According to HSE, C_i near SiO2/4H-SiC on the polar (0001) and (0001̄) faces (model 3) (d = 1.3 Å into a-SiO2, interface 1 (4H-SiC Si face, (0001)), 1O+1Si bonded at charge +2, 1O+2Si bonded at charge -2) (remark: one site in one model; one charge is only metastable; includes a wider rearrangement of the stack; this method missed its lab check) has a defect level (-1/-2) above E_V of a-SiO2 of 5.97 eV and a depth of the (-1/-2) defect level below the conduction band edge of amorphous SiO2 of 1.50 eV.

According to LDA, polar orthorhombic (Pca21) HfO2 with Sc on 3.12% of the cation sites and V on 3.12% of the cation sites (stress-free, one quasi-random Hf30ScVO64 cell, single domain, axis 1 the long one and 3 along the polarization as counted from fluorite) (remark: not checked against measurements) has a d33 of -4.2 pm/V, a d31 of -8.4 pm/V, a d32 of -3.4 pm/V, a d15 of -7.4 pm/V, a d24 of 3.7 pm/V and an effective piezoelectric coefficient d33,f of a clamped film along c of -6.77 pm/V.

According to r²SCAN, Ir migration by the vacancy mechanism in MoSi2 [I4/mmm] (starting from Ir on Si's site and a vacancy of Si, whose lowest pair has Ir moved to Mo's site) has a Bader atomic charge of iridium in the transition-state configuration of -1.08 e, a magnetic moment of Ir at the transition state of 0 Bohr magnetons, a relaxation volume ΔV_rel at the transition state of 3.7 Å³, a minimum Ir-Si distance at the transition state of 2.49 Å and a minimum Ir-Mo distance at the transition state of 2.50 Å.

According to RPBE on rescaled r²SCAN geometries, a free-standing 1.13 nm thick (112) film of NbAs [I41md] (10 atomic layers, unlike faces with the top one Nb-terminated, with 3.2 F atoms/nm² adsorbed in an ordered layer on the top face) (remark: this method missed its lab check on elements' work functions) has a mean work function φ (upper and lower surfaces) of 4.27 eV.

At the LAK on r²SCAN geometries level, an O atom (bonded to 1 In, 1 Ga and 2 Zn; 3.41 Å from the defect) at an O vacancy (charge 0; the missing O was bonded to 2 In and 1 Zn; nearest metals In at 1.9 Å, Zn at 2.3 Å, Zn at 2.6 Å, In at 2.7 Å and Zn at 3.2 Å) in amorphous indium gallium zinc oxide with an atomic ratio of In:Ga:Zn = 2:1:2 (remark: such values missed their lab check; a learned potential made the glass; it may ionize in a larger cell) shows an oxygen-17 quadrupolar coupling C_Q of 1.43 MHz.

At the PBEsol on HSE06 geometries level, a pair made of a substitutional O atom and a substitutional S atom in diamond (carbon) (charge +1, spin 1/2, about Cs symmetry, nucleus: C with 4 C at 1.50 to 1.56 Å, 1.5 Å from the atom with the most spin) shows a ¹³C isotropic hyperfine parameter a_iso of -9.28 MHz, a b(¹³C) (where A∥ = a + 2b) of 0.98 MHz and an atomic spin population (Voronoi partitioning) of -0.001 electrons.

At the PBEsol on HSE06 geometries level, a Tc dopant on a Ge site in rutile germanium(IV) oxide [P42/mnm] (charge -1, spin 1, about D2h symmetry, nucleus: Ge with 6 O at 1.85 to 1.93 Å, 3.42 Å from the atom with the most spin, mean of 4 alike) shows a germanium-73 quadrupole coupling constant (QCC) of 10.8 MHz and an atomic spin population (Voronoi partitioning) of -0.005 electrons.

According to r²SCAN, an interstitial I atom in palladium (Pd) [Fm-3m] (minimum-energy I site, 10 Pd in the coordination shell, with Pd dislodged from host lattice sites) (remark: run without spin, though r2SCAN would give the crystal moments) has a minimum I-Pd distance of 2.33 Å and an I–vacancy distance (vacancy on the nearest ideal Pd site) of 1.02 Å.

At the r²SCAN level, an interstitial metal atom, Pt, in a-SiN:H with hydrogen concentration of 20 at.% (charge state -1, averaged over the lowest-energy site in each cell) (remark: this method missed its lab check; the glass is a bond-switching model; charge or spin leaves the guest in some cells) shows a shortest interatomic distance from Pt of 1.57 Å.

According to rev-vdW-DF2, the band of the rock of NH2 bonded to Hf and Si (mixed with the twist of NH2 bonded to Hf and Si; one mode per cell) at the reacting site after the step N-H* + HfI4 → N-HfI3* + HI on β-Si3N4(0001) with 6.0 NH2 and 6.0 NH per nm² (1.5 nm² cell) (remark: such values missed their lab check in r2SCAN+rVV10; the product may have lower forms; less sure, as it couples to atoms that were held) has a harmonic vibrational frequency of 685 cm^-1.

At the HSE level, a Zr dopant on an Y site in cubic yttrium sesquioxide [Ia-3] (Y sublattice position coordinated by 6 O atoms, mean separation 2.28 Å, total spin magnetization 1 μB (charge state 0), 0 μB (charge state -1), metastable state of the 0 defect) (remark: such energies were too low in their lab check) shows a vertical optical ionization energy, electron to the conduction band, initial charge state -1 of 1.57 eV.

According to optB88-vdW//rev-vdW-DF2, the surface reaction N(CH3)2(a) → CH3NCH2(a) + H(a) on the Si termination of Mo3Si(110) in the presence of 11.8 preadsorbed Si atoms per nm² (1.35 nm² surface supercell) (remark: not checked against measurements; the surface itself rearranges) has a ΔE of reaction with adsorbates at infinite separation of 0.14 eV.

At the PBE0-D3(BJ) on r²SCAN+rVV10 geometries level, the reaction Sr-O + HCl → Sr-Cl + H-O of one molecule with one Sr-O bond in SrTiO3 (amorphous) (one representative site: d(Sr–O) = 2.5 Å, attacked Sr neighbors 8 O, leaving O neighbors 1 Ti + 3 Sr, ∠Sr–O–X = 94°, 106°, 114° from this bond) (remark: the same calculation in r2SCAN+rVV10 missed its lab check on reaction energies; a learned potential made the glass; other bonds change too; the search is unsure in glasses with a metal; the molecule falls apart with no barrier; the attacked bond doesn't fully break) shows an energy of the product minus that of the free molecule plus the empty glass of -0.51 eV.

According to r²SCAN molecular dynamics, one impact of a neutral 5 eV F atom on clean amorphous InGaZnO4 surface (along the surface normal, aiming point 0.1 Å from the uppermost In atom, trajectory missing O at the top by 1.69 Å and In 1.2 Å below the top by 0.10 Å, 0 K slab, at the instant of maximum force on the projectile) (remark: the total energy wasn't well conserved; one trajectory, not a mean; a learned potential made the glass) has a kinetic energy carried by the projectile of 0.39 eV.

According to rev-vdW-DF2, Ir in place of one Si atom 5.4 Å below the Si-terminated C49-TiSi2(021) surface (axes a < c < b) (remark: this method missed its lab check on pure metals; the real surface would probably be partly covered by its own adatoms) has an E_sub (Ir replacing Si, solid Ir and Si as references) of 0.97 eV.

At the r²SCAN ΔSCF on r²SCAN+rVV10 geometries level, an N atom (in C8H19MoN2S; bonded to C and Mo; one of 2 alike) of the adsorbed product of the step O-Mo(NtBu)2(NMe2)* + H2S → O-Mo(NtBu)2(SH)* + HNMe2 (earlier: Mo(NtBu)2(NMe2)2 binds at O-H and loses NMe2 as HNMe2) on α-cristobalite SiO2(101) with 4.9 single silanols per nm² (coverage 0.61 per nm²) (remark: not checked against measurements; the product may have lower forms) shows a core-level N 1s binding-energy shift (relative to N bonded to C and Mo in gaseous Mo(NtBu)2(NMe2)2) of 0.91 eV, an initial-state part of the N 1s shift (relative to N bonded to C and Mo in gaseous Mo(NtBu)2(NMe2)2) of 1.33 eV and a final-state (screening) part of the N 1s shift (relative to N bonded to C and Mo in gaseous Mo(NtBu)2(NMe2)2) of -0.42 eV.

According to r²SCAN+rVV10, a zero-bias MIM junction of FE Hf0.5Zr0.5O2(001) (Pca2_1) with W(110) on both sides (8 cation planes thick, ordered alloy, bcc W strained to fit the film, single domain, polarization counted from cubic fluorite, with Ga in place of all the outermost cations and 1/2 O removed for each outermost cation at its top interface, polarized away from the top interface, planes counted from the interface that the polarization points away from) (remark: not checked against measurements; an interface reacted) has an average atoms-in-molecules (AIM) charge per cation in cation layer 1 of 1.48 e, an average atoms-in-molecules (AIM) charge per cation in cation layer 2 of 2.67 e, an average atoms-in-molecules (AIM) charge per cation in cation layer 3 of 2.68 e, an average atoms-in-molecules (AIM) charge per cation in cation layer 4 of 2.68 e, an average atoms-in-molecules (AIM) charge per cation in cation layer 5 of 2.68 e and an average atoms-in-molecules (AIM) charge per cation in cation layer 6 of 2.68 e.

At the r²SCAN level, an O atom (bonded to 3 Ga; 3.31 Å from the defect) at an O vacancy holding one H (charge -1; as H on metal; the missing O was bonded to 3 Ga; nearest metals Ga at 1.6 Å, Ga at 1.9 Å, Ga at 2.1 Å, Ga at 3.2 Å and Ga at 3.4 Å) in a-Ga2O3 (remark: not checked against measurements; a learned potential made the glass; metals trap two of the electrons; without the cell's charged background, about 0.2 eV higher per unit of positive charge; with the core hole its sign may differ) shows an O 1s binding energy shift without final-state effects, relative to the O average in the defect-free film of 0.45 eV and an initial-state O 1s core-level binding energy shift relative to the same atom in the defect-free structure of 0.00 eV.

According to RPBE, RuAl(110)/α-quartz SiO2(0001) CSL heterointerface (O-terminated SiO2) with interstitial N (one impurity atom per 1.26 nm², near-coincidence match of 10:6 surface cells, in-plane rotation 0°, misfit accommodated by straining SiO2 1.1% and -1%) (remark: not checked against measurements; an idealized interface, with no sites tried inside the SiO2; the partner has distorted; the host has moments that may be an artifact; the interface was relaxed in a higher electronic state) has a most negative segregation energy from an interstitial site in bulk RuAl (negative if segregation is favoured) of -1.48 eV.

According to RPBE on r²SCAN+rVV10 geometries, a shorted capacitor of polar (Pca21) Hf0.5Zr0.5O2 (111) between Ru(0001) electrodes (6 cation planes thick, ordered alloy, hcp Ru strained to fit the film, single domain, polarization counted from cubic fluorite, with Ga in place of all the outermost cations and 1/2 O removed for each outermost cation at its top interface, at the bottom electrode) (remark: the same calculation in r2SCAN+rVV10 missed its lab check; an interface reacted; includes any change in the interface's bonding) has a Φ_n(P away from electrode) − Φ_n(P toward electrode) of -0.15 eV.

According to r²SCAN ΔSCF on r²SCAN+rVV10 geometries, an O atom (bonded to S, and to Mo of the surface) of intact adsorbed MeSO3H on Mo(110)-(2×1) with 0.5 ML of O in threefold hollow sites (surface coverage 0.89 nm⁻²) (remark: not checked against measurements; at best metastable, as a reacted form is lower) has a core-level O 1s binding-energy shift (relative to O bonded to S in gaseous MeSO3H, 1.43 Å from its heavy neighbour, after adding the adsorbate-free surface's work function) of -1.13 eV, an initial-state part of the O 1s shift (relative to O bonded to S in gaseous MeSO3H, 1.43 Å from its heavy neighbour, after adding the adsorbate-free surface's work function) of 1.46 eV and a final-state (screening) part of the O 1s shift (relative to O bonded to S in gaseous MeSO3H, 1.43 Å from its heavy neighbour, after adding the adsorbate-free surface's work function) of -2.59 eV.

At the HSE06-D3//r²SCAN+rVV10 level, ZnEt2 adsorbed on bare amorphous HfO2 (molecularly adsorbed at 0.84 per nm²) (remark: not checked against measurements; one small patch, and a learned potential made the glass; at best metastable, as a reacted form is lower in r2SCAN+rVV10) shows an adsorption energy, negative when adsorption is favourable of -1.90 eV.

According to PBEsol on r²SCAN+rVV10 geometries, perovskite CaTiO3 with 4 Ca replaced by La and 4 Ti by Sc in a supercell of 8 formula units (stress-free P1 structure, one SQS configuration, axes of the pseudocubic cell with a ≤ b ≤ c) (remark: not checked against measurements) has a ⟨Z*_aa⟩ of O of -2.81 e, an average Born effective charge of O along the b axis of -2.84 e and an average c-axis Born charge of oxygen of -2.87 e.

At the r²SCAN level, a pair made of an Al dopant on a La site and an Al dopant on a La site in A-type lanthanum sesquioxide (charge 0, Ci but nearly C2h symmetry, local vibrational mode: the 5th highest of 7, mostly of atoms other than the defect's Al and Al) shows a fractional contribution to the mode's kinetic energy from the larger contributor of 2 oxygen atoms 1.81 Å from the defect's aluminum of 0.44, a KE(O)/KE(mode) for O at 1.81 Å from defect Al (lower ratio of 2 such atoms) of 0.44, a proportion of the vibrational mode's kinetic energy carried by an O neighbour 1.77 Å away from the Al of the defect (greatest share of 4 such neighbours) of 0.03, a proportion of the vibrational mode's kinetic energy carried by an O neighbour 1.77 Å away from the Al of the defect (2nd greatest share of 4 such neighbours) of 0.03, a kinetic energy distribution (KED) fraction for the 3rd most contributing of 4 O atoms located 1.77 Å from the defect Al of 0.02 and a fraction of the mode's kinetic energy on one O atom 1.77 Å from the defect Al (4th largest among 4 such O atoms) of 0.02.